Calculated properties

## N₂SeZr₂ [Immm]
the study of doping limits (r2SCAN, against HSE06's band edges) results
n-type pinning energy below the CBM: -0.40 eV

## GaAl3Sb4 [R3m]
the study of doping limits (r2SCAN+rVV10, against HSE06's band edges) results
n-type pinning energy below the CBM: -0.15 eV
lowest Fermi level attainable by p-type doping, referenced to the VBM: -0.59 eV